According to r2SCAN meta-GGA, NiBa3O5 (I4/mcm) has a maximum local magnetic moment of 1.93 Bohr magnetons, a Js of 0.30 T, a magnitude of the spin polarization at the Fermi level of 100 % and a min(E_non-FM) − EFM of 7 meV per magnetic atom.